DFT results

| formula | symmetry | theory | bulk modulus K [GPa] |
|---|---|---|---|
| Ti2Au | I4/mmm | DFT-r2SCAN | 147 |
| Bi<sub>2</sub>MnTiO<sub>6</sub> | R3 | r2SCAN+U | 94 |